α-cristobalite SiO2(101) with a single-silanol density of 4.9 nm⁻², band of the O-H stretch of OH bonded to Hf and Si (one mode per cell) at the reacting site after the step O-HfCl2(OH)* + H2O → O-HfCl(OH)2* + HCl (earlier: HfCl4 binds at O-H and loses Cl as HCl, then H2O replaces the grafted group's Cl with OH, releasing HCl), computational cell 1.6 nm² in area / r²SCAN+rVV10 (remark: not checked against measurements; the product may have lower forms) / IIR per cell (E ⊥ surface): 7.0 km/mol
InGaZnO4 in P2/m, W substitutional on In complexed with an In vacancy, Ga and Zn ordered in rows, charge -1, spin 1/2, on the In site with 6 O at a mean 2.19 Å and the In site with 6 O at a mean 2.19 Å, about C1 symmetry, nucleus: O with 1 W at 2.03 Å, 1 Zn at 2.03 Å and 2 In at 2.21 to 2.27 Å, 2.03 Å from the atom with the most spin / PBEsol on HSE06 geometries (remark: sensitive to the k-mesh) / ¹⁷O isotropic hyperfine coupling constant: -6.33 MHz / axial component of the ¹⁷O hyperfine tensor, (A∥ − A_iso)/2: -4.83 MHz / CQ(¹⁷O): -0.66 MHz / integrated spin magnetization in the atom's Voronoi volume: 0.048 electrons
the reaction Ir(C2H4)2Cp(g) + 5/6 chd(g) → Ir(s) + 25/18 C6H6(g) + 17/6 C2H4(g), chd: 1,3-cyclohexadiene / rev-vdW-DF2 (remark: this method missed its lab check, putting depositions too far uphill) / reaction energy (electronic): -0.74 eV / ΔG_rxn (200 °C, each gas at 1 bar): -2.61 eV / ΔG_rxn (300 °C, each gas at 1 bar): -2.97 eV / ΔG_rxn (400 °C, each gas at 1 bar): -3.32 eV
the aqueous cleavage of the Si-Si bond of Si(SiH3)F2-SiH3 (a cluster model of silicon) by water, 6 further explicit waters, in pure water, associative path / PBE0-D3(BJ)/SMD//B3LYP-D4 (remark: this method missed its lab check; the change with temperature is unreliable) / log10 of the reaction rate per bond in 1/s from the Eyring equation for pure water at 80 °C: 2.2 / log10 of the reaction rate per bond in 1/s from the Eyring equation for pure water at 160 °C: 2.5
clean rutile SnO2 (110) surface, ordered monolayer of the alcohol C10H5F17O (R-OH → RO* + H*, R = 1H,1H,2H,2H-perfluorodecyl, H* on a surface anion) / BEEF-vdW on rev-vdW-DF2 geometries (remark: not checked against measurements; sensitive to the slab's thickness; a small difference, which magnifies errors) / reaction energy ΔEr per molecule inserted into the monolayer (from 1.86 to 2.33 molecules/nm², negative if downhill): -2.0 eV / reaction energy ΔEr per molecule inserted into the monolayer (from 2.33 to 3.11 molecules/nm², negative if downhill): -2.2 eV
InAl3P4 in P-43m, W on Al's site, an ordered alloy / DD-RSH-CAM (remark: spin-orbit coupling matters here, and is left out; less sure for a partly filled d or f shell; a charge may not be stable) / transition level ε(+2/+1) measured from the VBM: 0.22 eV / transition level ε(+2/+1) measured down from the CBM: 2.33 eV
first transition state in the aqueous cleavage of the Si-O bond of Si(CH2CH2CF3)(CH3)2-OSiH3 (a cluster model of a silylated oxide or low-k film) by acid hydrolysis with H3O⁺, 3 further explicit waters, etchant at 1 mol/L, associative path; at this point: Si-O forms and H transfer / B3LYP-D4/C-PCM / Si-O bond distance (bond to the leaving group): 1.892 Å / unsigned wavenumber of the imaginary mode: 108 cm^-1 / silicon–oxygen separation along the forming bond: 2.271 Å / ∠(forming bond, bond to LG): 178 °
AlH3(N(CH3)3) adsorbed on Al-terminated RuAl(100) precovered with 2.5 (EtCp) per nm², 1.61 nm² cell / RPBE//rev-vdW-DF2 (remark: the same calculation in rev-vdW-DF2 missed its lab check on clean surfaces; the layer rearranges into a higher form than its reference, and a lower one may exist; the search may have missed a lower arrangement of the layer) / binding energy to the surface (negative if bound): 0.44 eV
CoSi in P2_13, I_{i} diffusion, host Si pushed off its site and replaced by I in the relaxed initial state / RPBE + harmonic transition-state theory on rescaled r²SCAN geometries and vibrations (remark: not checked against measurements; the small cell strains the interstitial, raising its energy; the small cell strains the saddle, raising its energy; one saddle of the network is mostly a move of host atoms, with an assumed prefactor; most of the impurity would be trapped at vacancies, so a measured diffusivity would be lower) / log10 of the diffusion coefficient in m²/s at 100 °C: -40.9 / log10 of the diffusion coefficient in m²/s at 400 °C: -26.2 / log10 of the diffusion coefficient in m²/s at 800 °C: -19.4 / apparent activation energy of the diffusion coefficient at 400 °C: 2.44 eV / log10 of the diffusion pre-exponential factor D0 (m²/s) at 400 °C: -8.0
O-deficient site (V_O) with 2 H added, close to the a-La2O3/a-SiO2 interface, 0.5 Å deep in a-La2O3, measured from interface 1 / TASK (remark: one site in one model; a metastable level in HSE06; includes a wider rearrangement of the stack; the same calculation in HSE06 missed its lab check) / (+2/+1) charge transition level above the VBM of amorphous La2O3: 4.41 eV
clean Cu(110), ordered monolayer of the phosphonic acid C12H27O3P (R-PO(OH)2 → RPO3H* + ½ H2, R = dodecyl), molecular coverage 3.72 nm⁻², 1 per periodic cell / r²SCAN+rVV10 on rev-vdW-DF2 geometries (remark: not checked against measurements; a thicker slab binds a little more weakly) / energy of reaction per attached molecule starting from the unfunctionalised substrate and the gas (negative if downhill): -3.24 eV
the aqueous oxidation of the Ge-Si bond of Ge(SiH3)2(OH)-SiH3 (a cluster model of SiGe) by H2O2 with HF, 3 further explicit waters, etchant at 1 mol/L, its parts already together, multistep oxidation / ωB97M-V/SMD//B3LYP-D4 (remark: this method missed its lab check) / ΔG of the product complex vs. separated reactants (25 °C): -430.6 kJ/mol
gas-phase abstraction Ni(N,N,N',N'-tetramethylethylenediamine)Cl2 + Cl → Ni(CH3N(CH3)CH2CHN(CH3)CH3)Cl2 + HCl, tmeda: tetramethylethylenediamine / ωB97X-D3(BJ) / r(C–H) of the reacting bond in the first reactant: 1.11 Å / first-reactant Mayer bond order for the C–H bond that undergoes reaction: 0.93 / q(Ni) (Hirshfeld, reactant 1): 0.28 e / C Hirshfeld charge (reaction site, first reactant): -0.02 e
silicon-rich a-SiN:H ([H] = 13 at.%, cell composition Si52N56H16), reaction Si-Si + H2 → Si-H + H-Si of one molecule with one Si-Si bond, for cleavage of one 2.6 Å bond chosen for its low TS energy, with attack on Si bound to 2 N and 2 Si, the leaving-group Si joined to 1 N and 3 Si at 109°, 112° and 126° to the cleaved bond / PBE0-D3(BJ) on r²SCAN+rVV10 geometries (remark: the same calculation in r2SCAN+rVV10 missed its lab check on reaction energies; the glass is a bond-switching model) / net reaction energy E_rxn (reference: molecule in vacuum and empty glass matrix, negative values favorable): -0.36 eV
Si28B6P4O75 glass (a borophosphosilicate with Si, B and P in the atomic proportions 14:3:2), reaction P-O + HBr → P-Br + H-O of one molecule with one P-O bond, one representative bond, r = 1.56 Å, attacked atom P (neighbors O ×4), leaving atom O (neighbors P ×1, Si ×1, bond angle 138°) / r²SCAN on r²SCAN+rVV10 geometries (remark: not checked against measurements; the glass is a bond-switching model) / E(pre-reaction complex) − E(empty glass) − E(free molecule): -0.23 eV
GeO2(110) (rutile, initially clean) + 5.6 HF(ads) per nm², periodic surface cell, 1.07 nm² in area / HSE06//r²SCAN+rVV10 (remark: sensitive to the slab's thickness) / valence band edge of the top half of the slab, referenced to the vacuum level: -9.29 eV / lowest unoccupied state in the upper half of the slab, referenced to the vacuum level: -4.52 eV